Relaxed structures from a DFT study of SiI2 adsorbed on Mo/Si-terminated tetragonal MoSi2(110)

They can include metastable forms and reference structures, such as a clean host or a free molecule. Learned potentials proposed many of the starting structures, and made any amorphous part.

A slab (I2Mo28Si57), relaxed in rev-vdW-DF2 with the first 42 atoms held:
87
Lattice="12.0174 0 0 -6.0044 10.4182 0 0 0 22.5" pbc="T T F"
Si 10.746 0.245 6
Mo 8.155 0.744 6
Si 5.564 1.243 6
Si 3.021 1.733 6
Mo 0.43 2.232 6
Si 9.857 2.732 6
Si 7.314 3.222 6
Mo 4.723 3.721 6
Si 2.132 4.22 6
Si -0.411 4.71 6
Mo -3.002 5.209 6
Si 6.424 5.708 6
Si 3.881 6.198 6
Mo 1.29 6.697 6
Si -1.301 7.197 6
Si -3.844 7.686 6
Mo 5.583 8.186 6
Si 2.992 8.685 6
Si 0.449 9.175 6
Mo -2.142 9.674 6
Si -4.733 10.173 6
Mo 0 0 8.274
Si 9.426 0.499 8.274
Si 6.884 0.989 8.274
Mo 4.293 1.488 8.274
Si 1.702 1.988 8.274
Si -0.841 2.477 8.274
Mo 8.585 2.977 8.274
Si 5.994 3.476 8.274
Si 3.451 3.966 8.274
Mo 0.86 4.465 8.274
Si -1.731 4.964 8.274
Si 7.744 5.454 8.274
Mo 5.153 5.953 8.274
Si 2.562 6.452 8.274
Si 0.019 6.942 8.274
Mo -2.572 7.441 8.274
Si 6.854 7.941 8.274
Si 4.312 8.431 8.274
Mo 1.721 8.93 8.274
Si -0.871 9.429 8.274
Si -3.413 9.919 8.274
Mo 8.155 0.754 10.519
Mo 4.719 3.719 10.511
Mo 9.008 5.198 10.52
Mo 1.29 6.7 10.505
Mo 5.584 8.192 10.517
Mo -2.139 9.671 10.51
Si 10.742 0.241 10.588
Si 5.576 1.236 10.556
Si 3.035 1.728 10.553
Mo 0.43 2.22 10.585
Si 9.839 2.735 10.55
Si 7.295 3.227 10.57
Si 2.135 4.224 10.594
Si -0.409 4.716 10.582
Si 6.423 5.71 10.561
Si 3.875 6.198 10.562
Si -1.297 7.193 10.562
Si -3.847 7.689 10.561
Si 2.996 8.683 10.559
Si 0.449 9.17 10.559
Si -4.726 10.17 10.594
Mo 4.331 1.467 12.702
Mo 5.155 5.968 12.707
Mo -2.578 7.432 12.707
Mo 1.724 8.922 12.702
Mo -0.004 0.01 12.813
Si 9.37 0.465 12.822
Si 6.911 0.963 12.823
Si 1.852 1.967 12.85
Si -0.957 2.499 12.788
Mo 8.565 2.978 12.781
Si 5.955 3.478 12.816
Mo 0.861 4.5 12.765
Si -1.75 5.007 12.819
Si 7.757 5.483 12.809
Si 2.539 6.455 12.804
Si 0.038 6.944 12.81
Si 6.83 7.928 12.811
Si 4.331 8.411 12.808
Si -0.878 9.418 12.813
Si -3.357 9.902 12.834
Si 3.503 3.966 12.851
Si 0.43 2.362 14.635
I 8.88 2.951 15.544
I 5.994 10.33 15.667

A slab (I2Mo28Si57), relaxed in rev-vdW-DF2 with the first 42 atoms held:
87
Lattice="12.0174 0 0 -6.0044 10.4182 0 0 0 22.5" pbc="T T F"
Si 10.746 0.245 6
Mo 8.155 0.744 6
Si 5.564 1.243 6
Si 3.021 1.733 6
Mo 0.43 2.232 6
Si 9.857 2.732 6
Si 7.314 3.222 6
Mo 4.723 3.721 6
Si 2.132 4.22 6
Si -0.411 4.71 6
Mo -3.002 5.209 6
Si 6.424 5.708 6
Si 3.881 6.198 6
Mo 1.29 6.697 6
Si -1.301 7.197 6
Si -3.844 7.686 6
Mo 5.583 8.186 6
Si 2.992 8.685 6
Si 0.449 9.175 6
Mo -2.142 9.674 6
Si -4.733 10.173 6
Mo 0 0 8.274
Si 9.426 0.499 8.274
Si 6.884 0.989 8.274
Mo 4.293 1.488 8.274
Si 1.702 1.988 8.274
Si -0.841 2.477 8.274
Mo 8.585 2.977 8.274
Si 5.994 3.476 8.274
Si 3.451 3.966 8.274
Mo 0.86 4.465 8.274
Si -1.731 4.964 8.274
Si 7.744 5.454 8.274
Mo 5.153 5.953 8.274
Si 2.562 6.452 8.274
Si 0.019 6.942 8.274
Mo -2.572 7.441 8.274
Si 6.854 7.941 8.274
Si 4.312 8.431 8.274
Mo 1.721 8.93 8.274
Si -0.871 9.429 8.274
Si -3.413 9.919 8.274
Mo 8.152 0.741 10.517
Mo 0.428 2.222 10.497
Mo 4.725 3.731 10.497
Mo -2.999 5.213 10.517
Mo 5.583 8.186 10.5
Si 10.745 0.242 10.555
Si 5.567 1.247 10.565
Si 3.019 1.739 10.553
Si 9.859 2.729 10.552
Si 7.311 3.224 10.552
Si 2.134 4.214 10.553
Si -0.413 4.706 10.565
Si 6.425 5.71 10.555
Si 3.876 6.204 10.567
Mo 1.291 6.705 10.551
Si -1.286 7.201 10.628
Si -3.842 7.685 10.581
Si 2.991 8.687 10.582
Si 0.434 9.171 10.627
Mo -2.143 9.667 10.551
Si -4.727 10.168 10.567
Mo 4.282 1.537 12.706
Mo 8.586 2.977 12.699
Mo 0.871 4.416 12.706
Mo 5.152 5.955 12.71
Mo -6.004 10.416 12.71
Si 9.426 0.516 12.786
Si 6.902 1.026 12.827
Si 1.685 1.973 12.787
Si -0.823 2.47 12.792
Si 5.976 3.483 12.792
Si 3.468 3.98 12.787
Si -1.749 4.927 12.826
Si 7.744 5.437 12.786
Si 2.551 6.417 12.837
Mo -2.624 7.402 12.808
Si 6.813 7.931 12.815
Si 4.354 8.44 12.818
Mo 1.773 8.969 12.807
Si -3.402 9.955 12.837
Si 0.042 6.795 12.97
Si -0.892 9.576 12.969
Si -0.43 8.185 14.783
I -3.263 7.414 15.583
I 2.428 8.942 15.578

A slab (I2Mo28Si57), relaxed in rev-vdW-DF2 with the first 42 atoms held:
87
Lattice="12.0174 0 0 -6.0044 10.4182 0 0 0 22.5" pbc="T T F"
Si 10.746 0.245 6
Mo 8.155 0.744 6
Si 5.564 1.243 6
Si 3.021 1.733 6
Mo 0.43 2.232 6
Si 9.857 2.732 6
Si 7.314 3.222 6
Mo 4.723 3.721 6
Si 2.132 4.22 6
Si -0.411 4.71 6
Mo -3.002 5.209 6
Si 6.424 5.708 6
Si 3.881 6.198 6
Mo 1.29 6.697 6
Si -1.301 7.197 6
Si -3.844 7.686 6
Mo 5.583 8.186 6
Si 2.992 8.685 6
Si 0.449 9.175 6
Mo -2.142 9.674 6
Si -4.733 10.173 6
Mo 0 0 8.274
Si 9.426 0.499 8.274
Si 6.884 0.989 8.274
Mo 4.293 1.488 8.274
Si 1.702 1.988 8.274
Si -0.841 2.477 8.274
Mo 8.585 2.977 8.274
Si 5.994 3.476 8.274
Si 3.451 3.966 8.274
Mo 0.86 4.465 8.274
Si -1.731 4.964 8.274
Si 7.744 5.454 8.274
Mo 5.153 5.953 8.274
Si 2.562 6.452 8.274
Si 0.019 6.942 8.274
Mo -2.572 7.441 8.274
Si 6.854 7.941 8.274
Si 4.312 8.431 8.274
Mo 1.721 8.93 8.274
Si -0.871 9.429 8.274
Si -3.413 9.919 8.274
Mo 8.161 0.746 10.525
Mo 0.424 2.236 10.514
Mo 4.712 3.722 10.538
Mo -2.998 5.202 10.525
Mo 1.291 6.692 10.504
Mo 5.583 8.185 10.518
Mo -2.141 9.682 10.518
Si 10.743 0.245 10.569
Si 5.567 1.234 10.583
Si 3.01 1.73 10.567
Si 9.862 2.73 10.561
Si 7.318 3.222 10.606
Si 2.129 4.218 10.564
Si -0.415 4.712 10.569
Si 6.431 5.718 10.583
Si 3.873 6.207 10.567
Si -1.294 7.196 10.557
Si -3.84 7.691 10.559
Si 2.999 8.68 10.563
Si 0.45 9.168 10.563
Si -4.729 10.175 10.563
Mo 0.006 0.009 12.713
Mo 0.858 4.458 12.72
Mo -2.558 7.45 12.702
Mo 1.731 8.904 12.708
Si 9.415 0.469 12.843
Si 6.934 0.923 12.847
Mo 4.3 1.458 12.775
Si 1.682 1.985 12.812
Si -0.828 2.479 12.825
Mo 8.577 2.975 12.794
Si 5.873 3.508 12.77
Si 3.413 3.972 12.847
Si -1.739 4.986 12.841
Si 7.807 5.492 12.847
Mo 5.168 5.987 12.774
Si 2.547 6.44 12.811
Si 0.045 6.934 12.809
Si 6.857 7.976 12.809
Si 4.339 8.464 12.818
Si -0.876 9.401 12.808
Si -3.396 9.892 12.819
Si 7.008 3.244 14.762
I 4.996 1.47 15.572
I 5.79 5.674 15.564

A slab (I2Mo28Si57), relaxed in rev-vdW-DF2 with the first 42 atoms held:
87
Lattice="12.0174 0 0 -6.0044 10.4182 0 0 0 22.5" pbc="T T F"
Si 10.746 0.245 6
Mo 8.155 0.744 6
Si 5.564 1.243 6
Si 3.021 1.733 6
Mo 0.43 2.232 6
Si 9.857 2.732 6
Si 7.314 3.222 6
Mo 4.723 3.721 6
Si 2.132 4.22 6
Si -0.411 4.71 6
Mo -3.002 5.209 6
Si 6.424 5.708 6
Si 3.881 6.198 6
Mo 1.29 6.697 6
Si -1.301 7.197 6
Si -3.844 7.686 6
Mo 5.583 8.186 6
Si 2.992 8.685 6
Si 0.449 9.175 6
Mo -2.142 9.674 6
Si -4.733 10.173 6
Mo 0 0 8.274
Si 9.426 0.499 8.274
Si 6.884 0.989 8.274
Mo 4.293 1.488 8.274
Si 1.702 1.988 8.274
Si -0.841 2.477 8.274
Mo 8.585 2.977 8.274
Si 5.994 3.476 8.274
Si 3.451 3.966 8.274
Mo 0.86 4.465 8.274
Si -1.731 4.964 8.274
Si 7.744 5.454 8.274
Mo 5.153 5.953 8.274
Si 2.562 6.452 8.274
Si 0.019 6.942 8.274
Mo -2.572 7.441 8.274
Si 6.854 7.941 8.274
Si 4.312 8.431 8.274
Mo 1.721 8.93 8.274
Si -0.871 9.429 8.274
Si -3.413 9.919 8.274
Mo 8.161 0.74 10.514
Mo 0.424 2.23 10.525
Mo 4.723 3.712 10.518
Mo -3.002 5.21 10.518
Mo 1.29 6.703 10.504
Mo 5.579 8.192 10.525
Mo -2.13 9.673 10.538
Si 10.741 0.246 10.561
Si 5.576 1.246 10.568
Si 3.018 1.743 10.583
Si 9.859 2.731 10.569
Si 7.311 3.22 10.563
Si 2.131 4.226 10.563
Si -0.418 4.714 10.563
Si 6.422 5.703 10.558
Si 3.875 6.199 10.557
Si -1.291 7.188 10.567
Si -3.85 7.676 10.583
Si 2.996 8.682 10.569
Si 0.452 9.176 10.565
Si -4.737 10.173 10.605
Mo 8.58 2.967 12.713
Mo 0.851 4.49 12.708
Mo 5.139 5.944 12.702
Mo 1.724 8.936 12.72
Mo 0.01 0.001 12.794
Si 9.414 0.497 12.826
Si 6.903 0.991 12.813
Mo 4.285 1.518 12.776
Si 1.652 2.052 12.844
Si -0.829 2.507 12.844
Si 5.978 3.502 12.819
Si 3.458 3.993 12.808
Si -1.757 4.929 12.818
Si 7.742 5.419 12.809
Si 2.536 6.46 12.81
Si 0.034 6.953 12.812
Mo -2.587 7.407 12.774
Si 6.791 7.902 12.847
Si 4.32 8.408 12.842
Si -0.832 9.42 12.848
Si -3.291 9.886 12.769
Si -4.427 10.143 14.761
I 3.587 1.502 15.571
I -3.207 7.714 15.565
